Formula & Case & Theory & Remark & Segregation energy of Ba from the film's middle, negative if favorable [eV per Ba] \\
\hline
a free-standing (001) film of 6 cation layers cut from polar orthorhombic (Pca21) Hf0.5Zr0.5O2 & polar axis c, Hf and Zr in alternate planes, 1×2 cell, with 2 × (OH⁻ added on the positive face and H⁺ added on the negative face), doped with 1 Ba for Hf and 1 O vacancy per 53 Å² cell, dopants in the outermost cation layer at the polarization's positive face & r2SCAN+rVV10 & this method missed its lab check; includes a lasting rearrangement of the host; includes a rearrangement of a face with the dopants in the middle & -2.374 \\